With rev-vdW-DF2, we obtain for monoclinic GeSn5N8 (space group Pm, #6) an electron effective mass of 0.13 m₀.

With r2SCAN, we obtain for rock-salt NbN (remark: doubtful: it includes the strain energy of another functional's geometry) a formation energy of -1.11 eV per atom. Measurements on NbN (phase not stated) find a formation enthalpy of -235.9 kJ/mol (298 K).